- trigonal Ga₃AlN₄ (P3m1), point defect C_{N} (site 3 of 4), 1 out of 16: DFT-PBE substitution energy 4.12 eV
- hexagonal Ni₂Al₅ (P6₃/mmc), point defect Pt_{Ni} (9-fold site), 1 out of 8: SevenNet-l3i5 (machine-learned potential) substitution energy -0.83 eV